Computed values

[r2SCAN ΔSCF] zinc-blende GaP, Si dopant on a Ga site paired with a vacancy on the Ga sublattice (SiGa–VGa), charge -2, atom: P with 1 Si at 2.22 Å and 2 Ga at 2.36 Å, 2.2 Å from the defect (remark: such values missed their lab check, which had only other elements; one k-point can split like atoms by about 0.3 eV): core-level P 2p binding-energy shift (relative to the perfect crystal) = -0.88 eV, initial-state part of the P 2p shift (relative to the perfect crystal) = -0.94 eV, final-state (screening) part of the P 2p shift (relative to the perfect crystal) = 0.06 eV